First-principles data

Calculations on the reaction Si3H8* → SiH3SiH2* + SiH3* on Co/Si-terminated CoSi(100) precovered with 1.9 (EtCp) per nm² (surface cell area 1.56 nm²) with harmonic transition-state theory on RPBE//rev-vdW-DF2 yield a log10(k$_{rev}$/s⁻¹) at 300 °C, per site at unit coverages of 1.5 and a decadic logarithm of the reactive sticking coefficient at 300 °C in the absence of blocking by the layer of -0.8. Calculations on vacancy-mediated migration of Mn in ScAl (Pm$\bar{3}$m) (Sc-site substitutional–vacancy pair, vacancy also on the Sc site) with optB86b-vdW on r2SCAN geometries (remark: not checked against measurements) yield an E$_b$(solute–vacancy), with E$_b$ > 0 for attraction of 0.15 eV. Calculations on the band of the C-C stretch of CH3 bonded to C (mixed with the N-C stretch of CH2 bonded to C and N; rock of CH3 bonded to C; the lower in wavenumber of 2 such; one mode per cell) at the reacting site before the step O-Hf(NEtMe)(OH)2* + H2O → O-Hf(OH)3* + HNEtMe (earlier: Hf(NEtMe)4 binds at O-H and loses NEtMe as HNEtMe, then H2O replaces the grafted group's NEtMe with OH, releasing HNEtMe (twice)) on hydroxylated α-cristobalite SiO$_2$(101) (single silanols, 4.9 OH/nm²) (cell area 1.6 nm²) with rev-vdW-DF2 yield a mean internuclear distance r of the bonds taking part in the stretch of 1.531 Å. With r2SCAN-D4/SMD//B3LYP-D4 with no outer waters and a literature proton hydration energy, we obtain for the 0/−1 couple [WOCl$_2$(OH)(H$_2$O)$_2$]/[WCl$_2$(OH)$_3$(H$_2$O)]⁻ in water (remark: the same calculation in ωB97M-V/SMD missed its lab check; the method's mean absolute error on like measurements is 0.26 V) a standard electrode potential vs SHE of -0.85 V. With DD-PBE0 on HSE06 geometries, we obtain for La on Hf's site next to interstitial H in HfO2 (Pca21) (charge -1, spin 1/2, about C1 symmetry, nucleus: H with 1 O at 1.61 Å, 2 Hf at 2.21 to 2.48 Å and 1 La at 2.34 Å, part of the defect and with the most spin) (remark: this charge is never the stable one; the electron may be partly the host's own) an A$_{iso}$(¹H) of 867 MHz, an axial component b of the ¹H hyperfine tensor (with A∥ = a + 2b) of 5.32 MHz and a net spin within the atom's Voronoi cell of 0.499 electrons. Calculations on an In atom (bonded to 6 O; 3.84 Å from the defect) at an O vacancy (charge 0; the missing O was bonded to 1 In and 2 Ga; nearest metals Ga at 1.5 Å, Ga at 1.7 Å, In at 2.2 Å, Ga at 3.5 Å and Ga at 3.6 Å) in amorphous In-Ga oxide (In:Ga = 1:5) with r2SCAN (remark: such values missed their lab check, which had only other elements; a learned potential made the glass; the sign means little, as η is near 1) yield a nuclear quadrupole interaction constant C_Q(¹¹⁵In) of -245 MHz and an EFG asymmetry parameter η of 0.94. Calculations on an adatom of N on free-standing monolayer ZrNCl (β) with HSE06 (remark: the same atoms are lower as another defect; not checked against measurements) yield a binding energy of the free neutral atom to the sheet (positive if bound) of -0.22 eV. Calculations on W on Zr's site in HfZrO4 (Cmmm) with r2SCAN (remark: the spin is unsure) yield an on-site magnetic moment of W in the -3 charge state, integrated over the PAW sphere of 0.94 Bohr magnetons. Calculations on interstitial Rh in alpha-Al2O3 (R-3c) (charge +1, spin 1, about S6 symmetry, nucleus: Al with 6 O at 1.85 to 1.97 Å, 6.61 Å from the atom with the most spin, mean of 6 alike) with HSE06 yield a ²⁷Al nuclear quadrupole coupling constant (NQCC) of 2.13 MHz, an EFG asymmetry parameter η of 0.65 and a net spin within the atom's Voronoi cell of 0.000 electrons. Calculations on Al on Sn's site next to Al on Sn's site in rutile SnO2 (P42/mnm) (charge 0, spin 1, about C1 symmetry, nucleus: Sn with 6 O at 2.02 to 2.23 Å, 3.74 Å from the atom with the most spin) with DD-PBE0 on HSE06 geometries yield a net spin within the atom's Voronoi cell of -0.006 electrons. Calculations on a Ga atom (bonded to 4 O and 1 H; to 4 O without the defect; 1.76 Å from the defect) at an O vacancy holding two H (charge +2; as one H on metal and a hydroxyl; the missing O was bonded to 2 In and 2 Ga; nearest metals Ga at 1.8 Å, Ga at 1.9 Å, In at 2.7 Å, In at 3.2 Å and Ga at 3.5 Å) in amorphous indium-gallium oxide (2:1 In:Ga) with r2SCAN (remark: not checked against measurements; a learned potential made the glass; includes a lasting rearrangement of the glass; without the cell's charged background, about 0.2 eV higher per unit of positive charge; with the core hole its sign may differ) yield a ΔE$_B$(Ga 1s, initial state) with respect to the pristine-film Ga average of 0.74 eV and an initial-state Ga 1s core-level binding energy shift relative to the same atom in the defect-free structure of 0.45 eV. Calculations on Pca2₁ ZrO$_2$ with La on 12.5% and Mo on 6.25% of the cation sites (zero stress, one Zr$_{26}$La$_4$Mo$_2$O$_{64}$ special quasirandom structure (SQS)) with r2SCAN+rVV10 yield a CN_eff(La) of 6.8, an average bond length of La of 2.388 Å, a CN_eff(Zr) of 6.4, an average bond length of Zr of 2.144 Å, a CN_eff(Mo) of 4.7 and an average bond length of Mo of 1.876 Å. Calculations on the dissociation of adsorbed PtF$_5$ into adsorbed PtF$_4$ and F on Pt(111) with r2SCAN+rVV10//rev-vdW-DF2 (remark: this method puts whole depositions too far uphill) yield a surface reaction energy ΔE, each adsorbate in its own cell of -0.53 eV. With PBEsol + Landauer transport, we obtain for tungsten on the Ru sublattice at the Σ3 (111)[1$\bar{1}$0] symmetric tilt grain boundary in RuAl with the CsCl structure (GB solute coverage = 1.62 atoms nm⁻²) (remark: the same calculation in r2SCAN missed its lab check on pure metals' clean boundaries; may not be converged) an additional specific resistance due to the solute of 0.1 fΩ m², a resistance–area product (RA) of 1.60 fΩ m², an electron reflection coefficient R (mean) of 69.0 % and a Landauer conductance per unit area of 0.4312 ×10¹⁵ S/m². With ωB97M-V/SMD//B3LYP-D4, we obtain for the aqueous oxidation of the Si-Si bond of SiH(OH)-SiH2 in the ring SiH(OH)(SiH2)3 (a cluster model of amorphous silicon) by H2O2 (3 further explicit waters, etchant at 1 mol/L, multistep oxidation) (remark: this method missed its lab check) a gas-phase electronic component of the free-energy barrier at 25 °C of -12.4 kJ mol⁻¹, a continuum solvation contribution to the Gibbs energy of activation at 25 °C of 38.1 kJ mol⁻¹, a zero-point energy contribution to the Gibbs free energy of activation at 25 °C of -2.1 kJ mol⁻¹, a finite-temperature enthalpy correction to the Gibbs free energy barrier (without ZPVE) at 25 °C of -3.1 kJ mol⁻¹ and an activation entropy term −TΔS‡ at 25 °C of 59.2 kJ mol⁻¹. Calculations on an In atom (bonded to 6 O; 3.83 Å from the defect) at an O vacancy (charge +2; the missing O was bonded to 4 In; nearest metals In at 2.1 Å, In at 2.2 Å, In at 2.4 Å, In at 2.6 Å and In at 3.5 Å) in amorphous indium-gallium oxide (3:1 In:Ga) with LAK on r2SCAN geometries (remark: such values missed their lab check, which had only other elements; a learned potential made the glass; the structure isn't a minimum in HSE06) yield a nuclear quadrupole interaction constant C_Q(¹¹⁵In) of 298 MHz. Calculations on V_Si near the polar-face nitrided SiO$_2$–4H-SiC interface (5.8 Å into the 4H-SiC from interface 1, the Si face, (0001), of 4H-SiC against nitrided SiO2, at a site bonded to 4 C, Fermi level at the VBM of 4H-SiC, against Si) with HSE06 (remark: one site in one model; not checked against measurements) yield a formation energy of the -1 charge state of 8.79 eV, a formation energy of the -2 charge state of 11.09 eV and a formation energy of the -3 charge state of 14.55 eV. With optB88-vdW//rev-vdW-DF2, we obtain for AlH$_2$ adsorbed on the Al-terminated Ni$_2$Al$_3$(10$\bar{1}$1) surface (remark: the same calculation in rev-vdW-DF2 missed its lab check) a formation energy with respect to solid Al and gas-phase H$_2$ of -0.66 eV. Calculations on the ligand-dissociation step Rh(cyclo[CCHCHCHCH])* ⟶ Rh* + cyclo[CCHCHCHCH]* at the Rh(211) surface with harmonic transition-state theory on rev-vdW-DF2 (remark: this method missed its lab check on barriers; an adsorbate's ring lies on the surface, and has nearly left its metal) yield a log10 of the forward rate coefficient in s⁻¹ at 200 °C of 2.8, a log10 of the forward rate coefficient in s⁻¹ at 300 °C of 4.6 and a log10 of the forward rate coefficient in s⁻¹ at 400 °C of 5.9. With rev-vdW-DF2//r2SCAN+rVV10, we obtain for initially bare Nb(110), after adsorbing 19.6 S per nm² (0.92 nm² cell) (remark: a rebuilt layer, which a real surface needn't reach; r2SCAN+rVV10 missed its lab check on level shifts) an electronic work function of 4.94 eV and a Φ(modified) − Φ(unmodified) of 0.22 eV. Calculations on Be on Al's site next to Zn on Al's site in wurtzite AlN (P63mc) (charge +1, spin 3/2, about Cs symmetry, nucleus: N with 1 Be at 1.77 Å, 2 Al at 1.92 Å and 1 Zn at 2.17 Å, 3.11 Å from the atom with the most spin) with HSE06 (remark: a lower, rearranged state exists; a state with opposed spins is lower; the ground state is unsure) yield an isotropic part of the nitrogen-14 hyperfine tensor of 5.59 MHz, a ¹⁴N dipolar HFCC A$_{dip}$ (A∥ = A$_{iso}$ + 2A_dip) of 9.72 MHz, a C$_Q$(¹⁴N) of 5.66 MHz, an EFG asymmetry parameter η of 0.14, a net spin within the atom's Voronoi cell of 0.649 electrons and a N$_s$↑ − N$_s$↓ in the atom's PAW sphere of 0.014 electrons. With LC-ωPBE-D3(BJ)/SMD//B3LYP-D4 with no outer waters, we obtain for the aqueous conversion of [Ga(C2H3O2)3(H2O)3] (octahedral, singlet, ligand bound by 3 carboxyl O) to [Ga(C2H3O2)3(H2O)] (octahedral, singlet, ligand bound by 5 carboxyl O) (balanced by liquid water; ligand, in any protonation state: acetate) (remark: not checked against measurements) a ΔG°(25 °C) of -4.6 kJ mol⁻¹. With rev-vdW-DF2 on r2SCAN+rVV10 geometries, we obtain for the reaction Si-H + CH3OH → Si-OCH3 + H2 of one molecule with one Si-H bond in hydrogenated amorphous silicon, with 10% H (modelled as H12Si108) (lowest found in a search over such bonds) (remark: the same calculation in r2SCAN+rVV10 missed its lab check on reaction energies; a learned potential made the glass; some cells of the glass have a lower form) an energy change on reaction (starting from the free gas and the empty glass, by-product lost to the gas phase, negative if energetically favoured) of -0.79 eV. With r2SCAN, we obtain for an O atom (bonded to 1 Ga and 3 Zn; 3.66 Å from the defect) at interstitial H (charge +1; as a hydroxyl; nearest metals Zn at 2.2 Å, Ga at 2.5 Å, Zn at 2.5 Å, Zn at 2.9 Å and Ga at 3.0 Å) in amorphous gallium-zinc oxide (1:2 Ga:Zn) (remark: such values missed their lab check; a learned potential made the glass; the sign means little, as η is near 1) a ¹⁷O C_Q of -3.63 MHz and an EFG asymmetry parameter η of 0.98. Calculations on the defect formed when O substituted on the Al site rearranges in lithium aluminide (LiAl) (Fd$\bar{3}$m) with r2SCAN + defect scattering theory (remark: not checked against measurements; may not be converged with the cell's size; a host atom left its site as it relaxed; probably only metastable against splitting into two defects) yield a dρ_0/dc (c → 0) of 163 μΩ cm per at.%. With HISS, we obtain for carbon interstitial close to the amorphous HfO$_2$/amorphous InGaZn$_4$O$_7$ interface (4.3 Å into the amorphous HfO2 from interface 1, bonded to 3 O at charge +4, bonded to 1 Hf + 2 O at charge +2, Fermi level at the VBM of amorphous InGaZn4O7, against graphite) (remark: one site in one model; includes a wider rearrangement of the stack; not converged with the cell's size; not checked against measurements) a formation energy of the +4 charge state of -11.52 eV and a formation energy of the +3 charge state of -6.87 eV. Calculations on the pre-reaction complex of the gas-phase protolysis Nb(CH$_3$O)$_5$ + HCl → Nb(CH$_3$O)$_4$Cl + CH$_3$OH (spin-zero state) with PW6B95-D3(BJ)//ωB97X-D3(BJ) (remark: not checked against measurements) yield a ΔH(298 K) relative to separated reactants of -28.4 kJ mol⁻¹. Calculations on an O atom (bonded to 3 In; 2.36 Å from the defect) at interstitial H (charge -1; as a hydroxyl; nearest metals Ga at 2.4 Å, In at 2.5 Å, In at 2.8 Å, In at 3.0 Å and In at 3.6 Å) in amorphous oxide with a metal composition of In:Ga:Zn = 3:2:1 with r2SCAN (remark: not checked against measurements; a learned potential made the glass; it may ionize in a larger cell; metals trap two of the electrons, and in HSE06 such forms are almost never as stable as charge +1; without the cell's charged background, about 0.2 eV higher per unit of positive charge; with the core hole its sign may differ) yield a ΔE$_B$(O 1s, initial state) with respect to the pristine-film O average of -0.33 eV and an initial-state O 1s core-level binding energy shift relative to the same atom in the defect-free structure of -0.20 eV. Calculations on substitutional Hf on the In site in InAlP$_2$ (P$\bar{4}$m2) with DD-RSH-CAM (remark: this method missed its lab check on levels) yield a zero-phonon line energy E$_{ZPL}$ for capture of a hole by the defect with charge 0 of 1.84 eV, a Franck–Condon shift for hole capture at charge 0 of 0.13 eV, an emission maximum assuming radiative hole capture by a center of charge 0 of 1.71 eV and a full width at half maximum of the emission band at 300 K for hole capture at charge 0 of 0.19 eV. Calculations on substitutional Co on the Zr site in monoclinic zirconium dioxide (P2$_1$/c) (charge +2, spin 5/2, about C1 symmetry, nucleus: O with 3 Zr at 2.15 to 2.23 Å, 2.93 Å from the atom with the most spin) with HSE06 (remark: a lower, rearranged state exists; the ground state is unsure) yield a ¹⁷O Fermi contact term of -9.96 MHz, a ¹⁷O anisotropic hfi parameter (A∥ − a)/2 of -24.5 MHz, a C$_Q$(¹⁷O) of -13.1 MHz, an EFG asymmetry parameter η of 0.03, a net spin within the atom's Voronoi cell of 0.794 electrons and a N$_s$↑ − N$_s$↓ in the atom's PAW sphere of 0.012 electrons. With r2SCAN, we obtain for P$_{\mathrm{i}}$ migration in tantalum carbide (TaC) (Fm$\bar{3}$m) (resting state: P_C + kicked-out C) (remark: not checked against measurements; the small cell strains the interstitial, raising its energy; the small cell strains the saddle, raising its energy; reaching this path from the most stable site may cost more) a migration barrier for 3D diffusion without ZPE correction of 2.77 eV and a ZPE-corrected migration barrier for 3D diffusion of 2.76 eV. Calculations on the gas-phase insertion pathway from B(CH$_3$)$_3$ + SiF$_2$ to CH$_3$B(CH$_3$)SiF$_2$CH$_3$ with ωB97X-D3(BJ) yield an internuclear distance R(B-C) of the ruptured bond in the reaction product of 3.29 Å, a Mayer bond order (MBO) of the cleaved B–C bond in the product of 0.00, a r(B–Si) for the bond formed in the product of 2.02 Å, a MBO of the newly formed B–Si bond in the product of 0.93, a r(Si–C) for the bond formed in the product of 1.85 Å and a MBO of the newly formed Si–C bond in the product of 1.13.